DFT results

formula & symmetry & theory & atomic volume [A^3/atom] \\
\hline
Sc3HfSb2C2 & P3m1 & LDA & 16.8 \\